Calculated properties

We ran WC on epsilon-TiO (remark: doubtful) and found that its electronic DOS in a window of about ±0.2 eV centered on the Fermi energy is 0.140 states/eV per atom.
We ran r²SCAN+D3(BJ)-ATM on TiSnTe₄ [P2/m, no. 10] and found that its electronic DOS in a window of about ±0.2 eV centered on the Fermi energy is 0.367 states/eV per atom, its GH is 12.73 GPa and its VRH Young's modulus is 33.23 GPa.
When V₄GaAlB₄ [Cmmm, no. 65] is calculated with WC, the electronic DOS in a window of about ±0.2 eV centered on the Fermi energy is 0.931 states/eV per atom.
When LiSi2 [I4/mcm] is calculated with optB86b-vdW, the electronic DOS in a window of about ±0.2 eV centered on the Fermi energy is 0.326 states/eV per atom.
We ran LDA on Zn₃CTe [Pmmm, no. 47] (at the lattice parameters of Zn₃CSe) and found that its electronic DOS in a window of about ±0.2 eV centered on the Fermi energy is 0.181 states/eV per atom.
We ran rev-vdW-DF2 on CuSn₃O₄ [P4mm, no. 99] (at 3 GPa) and found that its electronic DOS in a window of about ±0.2 eV centered on the Fermi energy is 0.214 states/eV per atom.
When Mn₂PCl [P3m1, no. 156] (spins antiparallel between neighbouring (0001) planes) is calculated with PW91, the electronic DOS in a window of about ±0.2 eV centered on the Fermi energy is 0.736 states/eV per atom, the ⟨vF⟩ is 1.653 10⁵ m/s, the spin polarisation of the electronic states near the Fermi level is 4.09 % and the largest atomic spin magnetic moment is 3.395 Bohr magnetons.
When RuNi₃Si₄ [Pm, no. 6] is calculated with WC, the electronic DOS in a window of about ±0.2 eV centered on the Fermi energy is 0.223 states/eV per atom.
When PtHg₂ [P4/mmm, no. 123] (under uniaxial strain of -1.5% in the [110] direction) is calculated with r2SCAN, the electronic DOS in a window of about ±0.2 eV centered on the Fermi energy is 0.323 states/eV per atom, the strain-induced change in total energy is 0.398 meV per atom and the axial stress under uniaxial loading (tensile positive) is -0.449 GPa.
When LaCu₂Sn₂ [P4/nmm, no. 129] is calculated with PBE (remark: doubtful: the k-mesh, or the interpolation on it, may be too coarse), the electronic DOS in a window of about ±0.2 eV centered on the Fermi energy is 0.357 states/eV per atom.
We ran PBEsol on KNaPb₇ [P3m1, no. 156] and found that its electronic DOS in a window of about ±0.2 eV centered on the Fermi energy is 0.577 states/eV per atom.
When VNbS₄ [P6̄m2, no. 187] is calculated with PBE, the electronic DOS in a window of about ±0.2 eV centered on the Fermi energy is 0.599 states/eV per atom, the spin polarisation of the electronic states near the Fermi level is -14.14 % and the largest atomic spin magnetic moment is 0.874 Bohr magnetons.
When WMoCo₃Ru₃ [P6̄m2, no. 187] is calculated with LDA, the electronic DOS in a window of about ±0.2 eV centered on the Fermi energy is 0.843 states/eV per atom.
We ran AM05 on α-Zr (under uniaxial strain of -1% in the [112̄0] direction) and found that its electronic DOS in a window of about ±0.2 eV centered on the Fermi energy is 1.047 states/eV per atom and its ⟨vF⟩ is 3.245 10⁵ m/s.
We ran PBE+D3(BJ) on HfPtSe3Te [P3m1] (+2% biaxial strain in the (0001) plane) and found that its electronic DOS in a window of about ±0.2 eV centered on the Fermi energy is 0.204 states/eV per atom, its strain-induced change in total energy is 7.991 meV per atom and its mean in-plane stress σ∥ (positive = tensile) is 2.682 GPa.
When Mn₂As [P6̄2m, no. 189] (at the lattice parameters of Mn₂P) is calculated with LAK, the electronic DOS in a window of about ±0.2 eV centered on the Fermi energy is 0.727 states/eV per atom, the spin polarisation of the electronic states near the Fermi level is -78.23 % and the largest atomic spin magnetic moment is 3.098 Bohr magnetons. In experiments on unstrained Mn2As (P4/nmm), the ordered moment is 3.7 μB (for Mn, site I, neutron diffraction).
We ran r2SCAN on fcc Al and found that its electronic DOS in a window of about ±0.2 eV centered on the Fermi energy is 0.363 states/eV per atom and its ⟨vF⟩ is 15.45 10⁵ m/s.
When Ag₂Cu₃Al₃ [C2/m, no. 12] is calculated with LAK, the electronic DOS in a window of about ±0.2 eV centered on the Fermi energy is 0.216 states/eV per atom.
We ran LDA on GaAl₂ [P3̄m1, no. 164] (+1.2% isotropic strain within the (0001) plane) and found that its electronic DOS in a window of about ±0.2 eV centered on the Fermi energy is 0.384 states/eV per atom, its ⟨vF⟩ is 13.84 10⁵ m/s, its strain-induced change in total energy is 0.808 meV per atom and its mean in-plane stress σ∥ (positive = tensile) is 0.479 GPa.
When NbIrSi₂ [P2₁/m, no. 11] (at 6 GPa) is calculated with PBEsol, the electronic DOS in a window of about ±0.2 eV centered on the Fermi energy is 0.522 states/eV per atom.
When EuGe2-type BaSi₂ (at 4 GPa) is calculated with LDA, the electronic DOS in a window of about ±0.2 eV centered on the Fermi energy is 0.368 states/eV per atom and the ⟨vF⟩ is 5.907 10⁵ m/s.
When Fe₂AuGa [P4/mmm, no. 123] (at the lattice parameters of Re₂AuGa) is calculated with vdW-DF-cx, the electronic DOS in a window of about ±0.2 eV centered on the Fermi energy is 1.111 states/eV per atom, the ⟨vF⟩ is 2.514 10⁵ m/s, the spin polarisation of the electronic states near the Fermi level is -66.67 % and the largest atomic spin magnetic moment is 2.492 Bohr magnetons.
When Hf₂TiNbSi₄ [Pmmm, no. 47] is calculated with PBEsol, the electronic DOS in a window of about ±0.2 eV centered on the Fermi energy is 0.557 states/eV per atom.
When tetragonal FeTe is calculated with LDA, the electronic DOS in a window of about ±0.2 eV centered on the Fermi energy is 0.845 states/eV per atom, the ⟨vF⟩ is 2.649 10⁵ m/s, the spin polarisation of the electronic states near the Fermi level is -1.50 % and the largest atomic spin magnetic moment is 1.877 Bohr magnetons. In the lab, it shows an ordered moment of 2 μB (for Fe, approximate value, slight excess Fe, neutron diffraction).